First-principles data

Calculations on monoclinic C$_{10}$H$_{16}$CdN$_{6}$NiO$_{2}$ (C2/c, no. 15) with r2SCAN with spin–orbit coupling yield a valence-band spin splitting of 0.00 meV, a valence-band spin-splitting constant of 0.00 eV Å, a spin splitting of the conduction band of 0.00 meV and a spin-splitting coefficient α$_{CB}$ of 0.00 eV Å. With r2SCAN with spin–orbit coupling, we obtain for orthorhombic AgPtGaO$_{4}$ (Imma, no. 74) a valence-band spin splitting of 0.00 meV, a valence-band spin-splitting constant of 0.00 eV Å, a spin splitting of the conduction band of 0.00 meV and a spin-splitting coefficient α$_{CB}$ of 0.00 eV Å. Calculations on orthorhombic Cs$_{2}$UO$_{2}$(P$_{2}$O$_{7}$) (Pmmn, no. 59) with r2SCAN with spin–orbit coupling yield a valence-band spin splitting of 0.00 meV, a valence-band spin-splitting constant of 0.00 eV Å, a spin splitting of the conduction band of 0.00 meV and a spin-splitting coefficient α$_{CB}$ of 0.00 eV Å. Calculations on tetragonal beryllium selenide (P4$_{2}$/mnm, no. 136) with r2SCAN with spin–orbit coupling yield a valence-band spin splitting of 0.00 meV, a valence-band spin-splitting constant of 0.00 eV Å, a spin splitting of the conduction band of 0.00 meV and a spin-splitting coefficient α$_{CB}$ of 0.00 eV Å. Calculations on orthorhombic RbAg$_{2}$AsS$_{4}$ (I222, no. 23) with r2SCAN with spin–orbit coupling yield a valence-band spin splitting of 0.00 meV and a spin splitting of the conduction band of 0.00 meV. With r2SCAN with spin–orbit coupling, we obtain for triclinic SrCa$_{3}$La$_{2}$Sb$_{2}$O$_{12}$ (P1, no. 1) a valence-band spin splitting of 3 meV and a spin splitting of the conduction band of 0.00 meV. With r2SCAN with spin–orbit coupling, we obtain for orthorhombic KScCl$_{4}$ (Pbcn, no. 60) a valence-band spin splitting of 0.00 meV, a valence-band spin-splitting constant of 0.00 eV Å, a spin splitting of the conduction band of 0.00 meV and a spin-splitting coefficient α$_{CB}$ of 0.00 eV Å. Calculations on tetragonal Fr$_{4}$O$_{5}$Te (I4, no. 79) with r2SCAN with spin–orbit coupling yield a valence-band spin splitting of 3 meV and a spin splitting of the conduction band of 0.00 meV. With r2SCAN with spin–orbit coupling, we obtain for Zr2O(AsO4)2 (C2/m) a valence-band spin splitting of 0.00 meV, a valence-band spin-splitting constant of 0.00 eV Å, a spin splitting of the conduction band of 0.00 meV and a spin-splitting coefficient α$_{CB}$ of 0.00 eV Å. Calculations on orthorhombic BaSc$_{2}$S$_{4}$ (Cmcm, no. 63) with r2SCAN with spin–orbit coupling yield a valence-band spin splitting of 0.00 meV, a valence-band spin-splitting constant of 0.00 eV Å, a spin splitting of the conduction band of 0.00 meV and a spin-splitting coefficient α$_{CB}$ of 0.00 eV Å. With r2SCAN with spin–orbit coupling, we obtain for triclinic C$_{7}$H$_{11}$N$_{3}$O$_{3}$ (P$\bar{1}$, no. 2) a valence-band spin splitting of 0.00 meV, a valence-band spin-splitting constant of 0.00 eV Å, a spin splitting of the conduction band of 0.00 meV and a spin-splitting coefficient α$_{CB}$ of 0.00 eV Å. Calculations on As1 Cl6 K2 Na1 (R-3) with r2SCAN with spin–orbit coupling yield a valence-band spin splitting of 0.00 meV, a valence-band spin-splitting constant of 0.00 eV Å, a spin splitting of the conduction band of 0.00 meV and a spin-splitting coefficient α$_{CB}$ of 0.00 eV Å. With r2SCAN with spin–orbit coupling, we obtain for trigonal TlPd$_{2}$Se$_{3}$ (P$\bar{3}$m1, no. 164) a valence-band spin splitting of 0.00 meV, a valence-band spin-splitting constant of 0.00 eV Å, a spin splitting of the conduction band of 0.00 meV and a spin-splitting coefficient α$_{CB}$ of 0.00 eV Å. With r2SCAN with spin–orbit coupling, we obtain for triclinic BaHfSe$_{3}$ (P$\bar{1}$, no. 2) a valence-band spin splitting of 0.00 meV, a valence-band spin-splitting constant of 0.00 eV Å, a spin splitting of the conduction band of 0.00 meV and a spin-splitting coefficient α$_{CB}$ of 0.00 eV Å. Calculations on monoclinic lithium yttrium tungstate (P2/c, no. 13) with r2SCAN with spin–orbit coupling yield a valence-band spin splitting of 0.00 meV, a valence-band spin-splitting constant of 0.00 eV Å, a spin splitting of the conduction band of 0.00 meV and a spin-splitting coefficient α$_{CB}$ of 0.00 eV Å. Calculations on triclinic C$_{10}$H$_{9}$AgF$_{3}$N$_{3}$O$_{3}$S (P$\bar{1}$, no. 2) with r2SCAN with spin–orbit coupling yield a valence-band spin splitting of 0.00 meV, a valence-band spin-splitting constant of 0.00 eV Å, a spin splitting of the conduction band of 0.00 meV and a spin-splitting coefficient α$_{CB}$ of 0.00 eV Å. Calculations on trigonal KLiICl (P3m1, no. 156) with r2SCAN with spin–orbit coupling yield a valence-band spin splitting of 0.00 meV and a spin splitting of the conduction band of 0.00 meV. Calculations on hexagonal W$_{3}$MoTe$_{8}$ (P$\bar{6}$m2, no. 187) with r2SCAN with spin–orbit coupling yield a valence-band spin splitting of 22 meV and a spin splitting of the conduction band of 47 meV. Calculations on rhombohedral Na$_{4}$TaNb$_{3}$N$_{8}$ (R$\bar{3}$m, no. 166) with r2SCAN with spin–orbit coupling yield a valence-band spin splitting of 0.00 meV, a valence-band spin-splitting constant of 0.00 eV Å, a spin splitting of the conduction band of 0.00 meV and a spin-splitting coefficient α$_{CB}$ of 0.00 eV Å. Calculations on ZnP4 (P21/c) with r2SCAN with spin–orbit coupling yield a valence-band spin splitting of 0.00 meV, a valence-band spin-splitting constant of 0.00 eV Å, a spin splitting of the conduction band of 0.00 meV and a spin-splitting coefficient α$_{CB}$ of 0.00 eV Å. Calculations on monoclinic Tl$_{2}$ThSnS$_{4}$ (P2/m, no. 10) with r2SCAN with spin–orbit coupling yield a valence-band spin splitting of 0.00 meV, a valence-band spin-splitting constant of 0.00 eV Å, a spin splitting of the conduction band of 0.00 meV and a spin-splitting coefficient α$_{CB}$ of 0.00 eV Å. Calculations on triclinic C$_{16}$H$_{20}$ClNO$_{2}$ (P$\bar{1}$, no. 2) with r2SCAN with spin–orbit coupling yield a valence-band spin splitting of 0.00 meV, a valence-band spin-splitting constant of 0.00 eV Å, a spin splitting of the conduction band of 0.00 meV and a spin-splitting coefficient α$_{CB}$ of 0.00 eV Å. With r2SCAN with spin–orbit coupling, we obtain for K3TaPoSe3 (R3m) a valence-band spin splitting of 0.00 meV, a spin splitting of the conduction band of 3 meV and a spin-splitting coefficient α$_{CB}$ of 0.08 eV Å. With r2SCAN with spin–orbit coupling, we obtain for beta-BaZn$_{2}$P$_{2}$ a valence-band spin splitting of 0.00 meV, a valence-band spin-splitting constant of 0.00 eV Å, a spin splitting of the conduction band of 0.00 meV and a spin-splitting coefficient α$_{CB}$ of 0.00 eV Å.